First-principles data

| Formula | Space group | System | Functional | Remark | Result |
|---|---|---|---|---|---|
| FeCo₂Ga | P4/mmm | - | SevenNet-0 (machine-learned potential) | - | bulk modulus 145 GPa |
| ordered HfPtS₀.₅Se₃.₅ | P3m1 | - | vdW-DF3-opt2 | - | average DOS within approximately ±0.4 eV of the Fermi level 0.187 states/eV per atom |
| Ti2Ru7 | Fmmm | +0.5% uniaxial strain along [001] | DFT (r2SCAN) | - | average DOS within approximately ±0.2 eV of the Fermi level 1.209 states/eV per atom; strain energy per atom 0.268 meV atom⁻¹; uniaxial tensile stress (negative in compression) 1.052 GPa |
| V3NbAl2N2 | P3m1 | +3% biaxial strain in the (11-20) plane | DFT (r2SCAN) | - | V/N 12.6 Å3/atom |
| MgCd₅ZnTe₇ | R3m | - | DFT (PBEsol) | - | heat of formation -0.43 eV per atom |
| ErP | Fm-3m | +2.4% biaxial strain in the (110) plane | PET-OMat-S (machine-learned potential) | not the ground state | strain energy per atom 13.72 meV atom⁻¹; average in-plane stress (σxx + σyy)/2 (tensile > 0) 4.039 GPa |
| ScHOSe | P2₁/m | - | WC | doubtful: it includes the strain energy of another functional's geometry | heat of formation -1.87 eV per atom |
| InGa₂BSb₄ | P4̄m2 | - | DFT (PBEsol) | - | V/N 27.0 Å3/atom |